Calculated properties

DFT-r2SCAN predicts that Ga1 Ge1 Y1 (P3m1) has a field gradient Vzz (Ge) of -1.35 ×10²¹ V/m², a field gradient's asymmetry (Ge) of 0.00, a quadrupole coupling size (Ge) of 6.41 MHz and a highest NQR line (Ge) of 1.07 MHz.